First-principles data

Task: estimate the TM result for ordered Rb0.5K0.5ScS2 in P-6m2, hexagonal.
Answer: harmonic average of the effective mass of holes over crystal directions 0.599 m_e

Task: estimate the PBEsol result for TiGa2F8 in C2/m, monoclinic.
Answer: harmonic average of the effective mass of holes over crystal directions 1.121 m_e

Task: estimate the rev-vdW-DF2 result for Mo4Se3Te5 in Cm.
Answer: harmonic average of the effective mass of holes over crystal directions 1.815 m_e

Task: estimate the r2SCAN result for Pb4CdS3Se2 in R3m, rhombohedral.
Answer: harmonic average of the effective mass of holes over crystal directions 0.250 m_e

Q: What does PBEsol give for Rb3AsS4 in I-43m, cubic?
A: The harmonic average of the effective mass of holes over crystal directions is 1.808 m_e, the elastic stiffness constant C11 is 36.31 GPa, the elastic stiffness constant C12 is 5.17 GPa and the elastic stiffness constant C44 is -4.66 GPa.

Q: What does PBEsol give for Cu3AgCd2Si2S4Te4 in C2, monoclinic (remark: doubtful: the gap is so narrow that the bands may be inverted)?
A: The harmonic average of the effective mass of holes over crystal directions is 0.445 m_e.

Task: estimate the TASK result for Si2H7N3O2 in P-1, triclinic (remark: doubtful).
Answer: harmonic average of the effective mass of holes over crystal directions 7.385 m_e

Task: estimate the TASK result for C6H14F2N2O10Sn2 in P-1, triclinic (at p = 3 GPa) (remark: doubtful).
Answer: harmonic average of the effective mass of holes over crystal directions 2.150 m_e